DFT results

CuAg2In in I4/mmm; HSE06; elastic stiffness constant C44: 44.33 GPa
CaAgSbO4 in I-4; MACE-MPA-0 (machine-learned potential) (remark: doubtful: it relaxed to a cell whose proportions differ from the given one's by over 8%); elastic stiffness constant C44: 12.20 GPa; Hill-averaged Poisson ratio: 0.392; isotropic aggregate VP: 3.725 km/s; vt (polycrystal): 1.568 km/s; θD from elastic constants: 191.8 K
chalcopyrite magnesium silicon arsenide; r2SCAN; elastic stiffness constant C44: 47.81 GPa; Hill-averaged Poisson ratio: 0.289; isotropic aggregate VP: 5.529 km/s; vt (polycrystal): 3.013 km/s; θD from elastic constants: 349.9 K
K3H2F in P-3m1; PET-MAD-S 1.6 (machine-learned potential); elastic stiffness constant C44: 17.37 GPa; Hill-averaged Poisson ratio: 0.200; isotropic aggregate VP: 4.588 km/s; vt (polycrystal): 2.810 km/s; θD from elastic constants: 335.5 K
ZrTiZn in P4/nmm; MACE-MPA-0 (machine-learned potential); elastic stiffness constant C44: 67.25 GPa; Hill-averaged Poisson ratio: 0.342; isotropic aggregate VP: 4.664 km/s; vt (polycrystal): 2.284 km/s; θD from elastic constants: 290.1 K
CaCu2P2 in P-3m1; PET-OMAD-S (machine-learned potential); elastic stiffness constant C44: 36.32 GPa; Hill-averaged Poisson ratio: 0.313; isotropic aggregate VP: 5.307 km/s; vt (polycrystal): 2.768 km/s; θD from elastic constants: 359.8 K
MgZnSi2Sb4 in I-4; PET-MAD-S 1.6 (machine-learned potential); elastic stiffness constant C44: 33.73 GPa; Hill-averaged Poisson ratio: 0.276; isotropic aggregate VP: 4.326 km/s; vt (polycrystal): 2.406 km/s; θD from elastic constants: 260.3 K
In5Al2P7 in R3m; PET-OMat-S (machine-learned potential); elastic stiffness constant C44: 30.75 GPa; Hill-averaged Poisson ratio: 0.272; empirical-model Hv: 5.227 GPa; isotropic aggregate VP: 5.222 km/s; vt (polycrystal): 2.923 km/s; θD from elastic constants: 332.4 K